compound & space group & system & method & result \\
\hline
V6Co5Ir & Immm & - & PET-OMat-S (machine-learned potential) & formation energy from the elements -0.14 eV atom⁻¹ \\
V$_8$Zn & I4/mmm, no. 139 & neutral vanadium vacancy ($\mathrm{Vac_{V}}$) (next to 12 V and 2 Zn), 27-atom cell, Zn-rich growth conditions & r2SCAN & formation energy E$_f$ 2.65 eV \\